DFT results

1. bare ruthenium(0001), reaction C4H9S* → C4H8 + SH* at a full inhibitor layer of butanethiol (bound by BuSH → C4H9S* + ½ H2; 5.7 per nm²), 1.57 nm² supercell: rev-vdW-DF2//r2SCAN+rVV10 (remark: r2SCAN+rVV10 missed its lab check on layers' densities and losses; the product isn't quite the equation's) reaction energy to the adsorbed products 0.69 eV, E_rxn, separated final state 1.07 eV
2. the reaction CH3CHCH* → CH2CHCH* + H* on Al/Ir-terminated IrAl(110): optB88-vdW//rev-vdW-DF2 (remark: not checked against measurements) surface reaction energy ΔE, each adsorbate in its own cell 0.06 eV